First-principles data

Compound; Symmetry; Functional; Remark; Result
Sr₂Pt₂Zn; Immm; DFT (r2SCAN); metallic, and in good metals electrons carry most of the heat; "bulk/shear modulus ratio 2.26; v_l 3.59 km/s; shear wave velocity 1.89 km/s; v_m 2.12 km/s; Debye temperature 220 K; minimum lattice thermal conductivity κ_min 0.50 W/mK"
BaFeAgP; P4/nmm; DFT (r2SCAN); -; "Ba 5d partial density of states at the Fermi level per eV per Ba atom 0.45; Fe 3d partial density of states at the Fermi level per eV per Fe atom 0.46; Ag 4d partial density of states at the Fermi level per eV per Ag atom 0.018; P 3p partial density of states at the Fermi level per eV per P atom 0.078"
Bi₆PuO₁₂; P1̄; r2SCAN+U; -; "average volume of bismuth atoms by Bader partitioning 19.5 Å³; average volume of plutonium atoms by Bader partitioning 14.1 Å³; average volume of oxygen atoms by Bader partitioning 14.7 Å³"
RbNaThBr6; P-31c; r2SCAN+rVV10; -; "principal component of the electric field gradient at the bromine site 6.73 ×10²¹ V/m²; Br-site field-gradient asymmetry parameter 0.44; Br quadrupolar coupling constant C_Q (absolute value) 50.2 MHz; highest zero-field quadrupole resonance frequency of the Br nuclei 25.9 MHz"
La₃Ir₂O; C2/c; DFT (r2SCAN); -; "wavelength at the reflectance minimum 570 nm; reflectivity at the dip 40 %"
Ag₂ZnAlSe₄; I4̄; r2SCAN+rVV10; -; "real part of the relative permittivity at 633 nm 3.7; optical dielectric constant (imaginary part, 633 nm) 0.89"
La4Ga2N; C2/m; DFT (r2SCAN); metallic, and in good metals electrons carry most of the heat; "bulk/shear modulus ratio 2.14; v_l 3.68 km/s; shear wave velocity 1.98 km/s; v_m 2.21 km/s; Debye temperature 220 K; minimum lattice thermal conductivity κ_min 0.48 W/mK"
Sr₃GeSe₄; Pmn2₁; r2SCAN+rVV10; -; "principal component of the electric field gradient at the germanium site 11.7 ×10²¹ V/m²; Ge-site field-gradient asymmetry parameter 0.41; Ge quadrupolar coupling constant C_Q (absolute value) 55.5 MHz; highest zero-field quadrupole resonance frequency of the Ge nuclei 9.13 MHz"
BaMnCr₂O₈; P3̄m1; hybrid DFT (HSE06); -; calculated minimum direct energy gap 2.73 eV
Zn2SiAs3; Imm2; DFT (r2SCAN); -; DOS at the Fermi level 0.19 per eV per atom
pavonite (AgBi₃S₅); -; r2SCAN + SOC; -; "spin-splitting energy ΔE (VB) 0.00 meV; valence-band linear Rashba/Dresselhaus spin-splitting coefficient 0.00 eV Å; energy separation of the spin-split conduction bands 0.00 meV; spin-splitting parameter α of the conduction band 0.00 eV Å"
Rb₂MoO₃(SeO₃); Pnma; hybrid DFT (HSE06); -; calculated bandgap energy 4.5 eV
Rb₂LiIrF₆; Fm3̄m; r2SCAN + SOC; -; "spin-orbit splitting energy Δ_0 of the valence band 0.74 eV; spin-splitting energy ΔE (VB) 0.00 meV; valence-band linear Rashba/Dresselhaus spin-splitting coefficient 0.00 eV Å; energy separation of the spin-split conduction bands 0.00 meV; spin-splitting parameter α of the conduction band 0.00 eV Å"
Sc5Ga4; C2/m; DFT (r2SCAN); -; "free-carrier plasma energy without interband screening 2.37 eV; minimum Drude plasma frequency over polarization directions 2.10 eV; lowest volume plasmon energy E_p 14.07 eV; localized surface plasmon resonance quality factor −ε_1/ε_2 at 633 nm 0.22; solar absorptance α_s (opaque) 45 %; visible light transmission (VLT) through a 10 nm film 37 %"
Sr₂NiPd₃Ge₄; P4̄m2; DFT (r2SCAN); -; "reflectivity at 450 nm 47 %; reflectivity at 550 nm 60 %; reflectivity at 633 nm 66 %; reflectivity at 650 nm 67 %"
Ca₂Mg₂PuN₄; C2/m; DFT (r2SCAN); -; largest sphere-integrated spin magnetic moment 3.60 Bohr magnetons